surface reaction OH(ads) → H(ads) + O(ads) on Hf/N-terminated HfN(100) / r2SCAN+rVV10//rev-vdW-DF2 (remark: the same calculation in rev-vdW-DF2 missed its lab check; the barrier may be too low, as DFT didn't follow the whole path) / activation barrier relative to the adsorbed reactant: 1.47 eV
reaction SiCl2CH3* → CH3* + SiCl2* on Mo/Si-terminated tetragonal MoSi2(110) / r2SCAN+rVV10//rev-vdW-DF2 (remark: the same calculation in rev-vdW-DF2 missed its lab check) / activation barrier relative to the adsorbed reactant: 1.30 eV